Computed values

optB88-vdW//rev-vdW-DF2 gives the (101) surface plane of nickel monosilicide (space group Pnma) (outer planes as cut: Si/Si/Si/Si at depths of 0.0/0.6/1.4/2.0 Å, axes: 5.2 × 3.4 × 5.6 Å) (remark: not checked against measurements) a specific surface energy (at mid-range chemical potentials) of 2.35 J/m^2.